{"compound": "CaZn2Al2", "space_group": "Cmme", "system": "Tl on the Al site (Tl_Al) (5-fold site), 1/12 substitution", "method": "BEEF-vdW", "density of states within about 0.4 eV of the Fermi level [states/eV per atom]": 0.346}
{"compound": "PdAl5", "space_group": "I4/mcm", "system": "In on the Pd site (In_Pd), 1/8 substitution", "method": "mBEEF", "density of states within about 0.4 eV of the Fermi level [states/eV per atom]": 0.252}
{"compound": "V4AuSiC2", "space_group": "P-6m2", "method": "HISS", "density of states within about 0.4 eV of the Fermi level [states/eV per atom]": 0.427}
{"compound": "Pt6Cu5Al", "space_group": "C2/m", "method": "mBEEF", "density of states within about 0.4 eV of the Fermi level [states/eV per atom]": 0.621}
{"compound": "Mg2NiAg", "space_group": "P4/mmm", "system": "neutral antisite Ag on the Ni sublattice (Ag_Ni), 32 atoms per supercell", "method": "DFT-LDA", "density of states within about 0.4 eV of the Fermi level [states/eV per atom]": 0.404}
{"compound": "ZrGaSe", "space_group": "P4/nmm", "system": "P substituting for Se, 1 in 8", "method": "r2SCAN meta-GGA", "density of states within about 0.4 eV of the Fermi level [states/eV per atom]": 0.389}
{"compound": "Sr3Au4Cu2", "space_group": "C2/m", "method": "BEEF-vdW", "density of states within about 0.4 eV of the Fermi level [states/eV per atom]": 0.381}
{"compound": "Lu2Pt", "space_group": "Pnma", "method": "r2SCAN meta-GGA", "density of states within about 0.4 eV of the Fermi level [states/eV per atom]": 0.808}
{"compound": "YScHf2P4", "space_group": "P2/m", "system": "neutral antisite Hf on the Sc sublattice (Hf_Sc), 32 atoms per supercell", "method": "HSE06 hybrid DFT", "density of states within about 0.4 eV of the Fermi level [states/eV per atom]": 0.293}
{"compound": "MoSi2-type Au2Al", "system": "Mg on the Al site (Mg_Al), 1/9 substitution", "method": "DFT-LDA", "density of states within about 0.4 eV of the Fermi level [states/eV per atom]": 0.239}
{"compound": "La2Pd3ZnSn4", "space_group": "C222", "system": "Ge on the Sn site (Ge_Sn) (site 1 of 3), 1/12 substitution", "method": "rev-vdW-DF2", "density of states within about 0.4 eV of the Fermi level [states/eV per atom]": 0.430}
{"compound": "Ag5In", "space_group": "R3m", "system": "Zn on the In site (Zn_In), 1/4 substitution", "method": "r2SCAN+rVV10+SOC", "remark": "doubtful", "density of states within about 0.4 eV of the Fermi level [states/eV per atom]": 0.265}